DFT results

Task: estimate the LDA result for a 2D form of H4CdZnO4 [No. 10] (1 layer thick).
Answer: EA 2.11 eV

Task: estimate the LDA result for the (001) surface of rock-salt PbS [Fm-3m] (14.6 Å film).
Answer: EA 3.86 eV
Measurements on PbS (Fm-3m) find an electron affinity of 4.6 eV (300 K).

Q: What does HSE06 give for an Al3BAs4(11-20) slab [No. 160] (5.8 Å thick layer)?
A: The EA is 4.52 eV.

Task: estimate the PBEsol result for a cotunnite-type zirconia(001) slab [No. 62] (9.7 Å thick layer).
Answer: EA 4.05 eV
Experiment gives ZrO2 (phase not stated) an electron affinity of 2.07 eV.

Q: What does HSE06 give for a 2D form of CuTe2Cl?
A: The EA is 4.16 eV.

Q: What does PBEsol+D3 give for a wurtzite magnesium telluride(10-10) slab (11.9 Å thick layer)?
A: The EA is 3.40 eV.

Task: estimate the PBE result for the (010) surface of Ta2O5 [Pmmn] (19.7 Å film).
Answer: EA 4.43 eV
Experimentally, Ta2O5 (phase not stated) has an electron affinity of 3.3 eV.

Q: What does HSE06 give for a 2D form of HfSnS4 (hafnium tin sulfide) [No. 12] (N = 2 layers) (remark: doubtful: the k-points may have missed a band edge, or a crossing of bands)?
A: The EA is 6.09 eV.

Task: estimate the PBE0@PBE result for the (010) facet of LiSrSb (lithium strontium antimonide) [No. 62] (4.7 Å thick layer).
Answer: EA 1.98 eV

Task: estimate the rSCAN result for a slab model of the (111) surface of magnesium germanide (Mg2Ge) (thickness t ≈ 11 Å).
Answer: EA 2.68 eV

Task: estimate the PBE result for a chalcopyrite copper gallium diselenide(110) slab (6.0 Å thick layer).
Answer: EA 4.55 eV
Experiment gives CuGaSe2 (I-42d) an electron affinity of 4 eV.

Q: What does HSE06@PBE give for a 2D form of Ga2SeS [No. 164] (N = 3 layers) (remark: doubtful)?
A: The EA is 3.78 eV.

Q: What does HSE06@PBE give for an α-cristobalite silica(001) slab (8.8 Å thick layer)?
A: The EA is 4.14 eV.
Measurements on SiO2 (amorphous) find an electron affinity of 0.9 eV (298 K).

Task: estimate the PBEsol result for the (11-20) surface of ZnSiN2 [P3m1] (6.1 Å film).
Answer: EA 4.12 eV

Q: What does PBE+D3(BJ) give for a sheet of SbBr3 [C2/m] (2 layers)?
A: The EA is 4.23 eV.

Q: What does PBE+D3(BJ)+SOC give for a hexagonal gallium phosphide(10-10) slab (6.7 Å thick layer)?
A: The EA is 3.77 eV.
As measured, GaP (cubic, F-43m) has an electron affinity of 3.8 eV.

Task: estimate the PBE result for the (11-20) facet of GaAlN2 (gallium aluminum nitride) [No. 156] (6.3 Å thick layer).
Answer: EA 3.67 eV

Task: estimate the SCAN result for the (001) surface of rock-salt PbSe [Fm-3m] (9.3 Å film).
Answer: EA 3.69 eV
When PbSe (Fm-3m) is measured, the electron affinity is 4.2 eV.

Task: estimate the PBEsol result for an AlB2N3(100) slab [No. 119] (5.4 Å thick layer).
Answer: EA 3.71 eV

Task: estimate the LDA result for a 2D form of HfPtS4 (hafnium platinum sulfide) [No. 10] (N = 2 layers) (remark: doubtful: the cells may differ in a second way, such as a distortion that only some of them made, so their differences needn't come from the stated change).
Answer: EA 5.45 eV

Task: estimate the PBEsol result for a 2D form of MoWS4 (molybdenum tungsten sulfide).
Answer: EA 4.01 eV

Q: What does PBE give for a wurtzite boron nitride(10-10) slab (8.9 Å thick layer)?
A: The EA is 2.59 eV.
When BN (cubic, F-43m) is measured, the electron affinity is -0.3 eV.

Task: estimate the HSE06@PBE result for the (001) facet of hafnium oxide (HfO2) [No. 61] (10.1 Å thick layer).
Answer: EA 3.38 eV
In experiments on HfO2 (phase not stated), the electron affinity is 2.7 eV.

Task: estimate the PBE0@PBE result for an In2AsP(11-20) slab [No. 156] (8.4 Å thick layer).
Answer: EA 3.46 eV